Calculated properties

crystal; symmetry; case; method; remark; electron work function [eV]
BaMgAgGe2(100); I-4m2, tetragonal; 9.0 Å film; PBEsol; -; 3.4
CaScCu2Ga2(11-20); P-3m1, trigonal; 4.3 Å film; r2SCAN; -; 3.7
IrCo; R-3m; (10-11) surface, 4.5 Å film; r2SCAN; -; 5.1
Zr2NiZn3(10-10); P63/mmc, hexagonal; 4.4 Å film; r2SCAN; -; 3.5
AuAg; Pmma; (001) surface, 10.0 Å film; HSE06; doubtful; 4.9
AgSO4 (silver(II) sulfate); I-4, tetragonal; (100) slab, 8.8 Å film; LDA; -; 7.5
Pt3NiAl5(11-20); P3m1, trigonal; 8.3 Å film; r2SCAN; -; 4.6
Ir5Pt(100); Cmmm, orthorhombic; 7.7 Å film; r2SCAN; -; 5.7